Computed values

formula	space group	system	functional	result
ordered Cs0.5K0.5NaS	P4mm	-	r2SCAN+rVV10	energy separation between the two highest valence bands 0.00 eV
Pd14CuSn	Amm2	-	DFT-r2SCAN	total spin magnetization with SOC 2.10 μB per formula unit
Gd3Mg3PtGe2	P-62m	gadolinium-155 Mössbauer spectra	DFT-r2SCAN	Gd Mössbauer isomer shift with respect to a source in SmPd3 0.39 mm/s
Sc3Sb2Te	Immm	-	r2SCAN+rVV10	interband imaginary permittivity ε″ at 3 eV 13; interband imaginary permittivity ε″ at 5 eV 7.4